compound  symmetry  case  functional  remark  WF [eV]
LuNi₂B₂C (100)  I4/mmm, #139  thickness t = 5.1 Å  GGA-PBE  -  3.96
NbMo  Cmmm  (010) surface, 13.6 Å film  GGA-PBEsol  -  4.61
PdNiGe2  Pmn21  (100) surface, 3.5 Å film  GGA-PBE  -  4.80
MoCrSi₂ (001)  P2₁, #4  thickness t = 4.7 Å  GGA-PBEsol  -  4.19
Si2CGe  P3m1  (11-20) surface, 5.1 Å film  GGA-PBE  -  4.85
TaNbC2  C2/m  (010) surface, 14.2 Å film  GGA-PBE  -  3.97
L12 Ag₃In (111)  -  thickness t = 9.8 Å  BLYP  -  4.07
WMo2  -  (110) film, about 9 Å thick, with Re for the outermost Mo  GGA-PBEsol  -  5.01
CoNiSi₄ (101)  P4/mmm, #123  thickness t = 12.4 Å  GGA-PBE  -  4.93
MnP-type WP (001)  -  thickness t = 9.3 Å  vdW-DF-cx  -  4.97
RhCo₂ (101̄0)  P3̄m1, #164  thickness t = 4.5 Å  GGA-PBE  -  4.72
PtCu₂Al₂  -  (001) surface slab, t_film ≈ 13 Å, surface ∥ parent {110}_tet  r²SCAN  -  3.79
MnNiCl₂I₂  Cm, #8  freestanding sheet, 2-layer slab  rev-vdW-DF2  doubtful  5.20
NiPd  R-3m  (11-20) surface, 3.9 Å film  GGA-PBE  -  4.43
SrSi  -  (100) film, about 9 Å thick  GGA-PBE  -  3.22
La₂CoNi (112̄0)  R3m, #160  thickness t = 8.1 Å  GGA-PBE  doubtful: the cell's symmetry or starting geometry may have kept it from a lower structure  2.87
Ru3Pt  Imm2  (100) surface, 8.1 Å film  GGA-PBE  -  4.76
Mn₂CoPd (110)  P4/mmm, #123  thickness t = 4.1 Å  vdW-DF2  -  4.61
LiPd  -  (11-20) film, about 10 Å thick, with Cd for the outermost Li  r²SCAN  -  4.26
WVS₄  C2/m, #12  freestanding sheet, 3-layer slab  r2SCAN+D3(BJ)-ATM  -  6.02
InBi  -  (100) film, about 10 Å thick  GGA-PBE  -  3.93
BaPb₃ (0001)  R3̄m, #166  thickness t = 14.3 Å  GGA-PBE  -  3.21
Mn₂Fe₂Co (100)  C2/m, #12  thickness t = 11.5 Å  GGA-PBEsol  -  4.16
YCoC₂ (010)  Amm2, #38  thickness t = 4.5 Å  revPBE  -  3.82